Calculated properties

TaNb₂PO₁₀ (Pm) / r²SCAN / crystallographic density D_x 5.064 g/cm3 / mean nearest-neighbour distance 1.756 Å / lattice parameter a 4.034 Å / unit cell dimension b 3.753 Å / c lattice constant 12.08 Å / interaxial angle β in the conventional cell 90.65 deg
TlI-type AgCl (Cmcm) / GGA-PBEsol / crystallographic density D_x 6.172 g/cm3 / mean nearest-neighbour distance 2.689 Å / lattice parameter a 3.691 Å / unit cell dimension b 10.88 Å / c lattice constant 3.839 Å / minimum nearest-neighbour distance for Ag 2.689 Å; vs measured: AgCl (cerargyrite, Fm-3m): density = 5.55 g/cm³ (298 K)
B₂NAs (P6̄m2) / r2SCAN+rVV10 / crystallographic density D_x 3.401 g/cm3 / mean nearest-neighbour distance 1.750 Å / lattice parameter a 3.030 Å / c lattice constant 6.787 Å / average distance from the As site to its 3 nearest neighbors 1.750 Å
Co₂GeSi (P4/mmm) / GGA-PBE / crystallographic density D_x 7.717 g/cm3 / mean nearest-neighbour distance 2.439 Å / lattice parameter a 2.775 Å / c lattice constant 6.109 Å / average distance from the Co site to its 13 nearest neighbors 2.596 Å
YSc₂Al₂N₅ (R3̄m) / GGA-PBEsol / crystallographic density D_x 4.724 g/cm3 / mean nearest-neighbour distance 2.172 Å / lattice parameter a 3.123 Å / c lattice constant 37.80 Å / average distance from the Al site to its 6 nearest neighbors 2.122 Å
InSb3Se2Te4 (Cm) / PBE+D3(BJ) / crystallographic density D_x 6.511 g/cm3 / mean nearest-neighbour distance 2.932 Å / lattice parameter a 7.281 Å / unit cell dimension b 4.201 Å / c lattice constant 19.30 Å / interaxial angle β in the conventional cell 97.09 deg
fluorite-type CoSi2 (Fm-3m) / GGA-PBE / crystallographic density D_x 4.970 g/cm3 / mean nearest-neighbour distance 2.320 Å / lattice parameter a 5.358 Å / average distance from the Co site to its 8 nearest neighbors 2.320 Å; vs measured: density = 4.954 g/cm³ (cubic), a = 5.364 Å (cubic)
CsRbLu₂Se₄ (P1) / GGA-PBE / crystallographic density D_x 5.934 g/cm3 / mean nearest-neighbour distance 3.008 Å / lattice parameter a 8.360 Å / unit cell dimension b 8.525 Å / c lattice constant 11.06 Å